DFT results

Formula, Symmetry, Theory, Remark, Top optical phonon [cm-1]
ordered Sc0.5Al0.5N, R-3m, PET-MAD-S 1.6+D3(BJ) (machine-learned potential), without LO-TO splitting, 736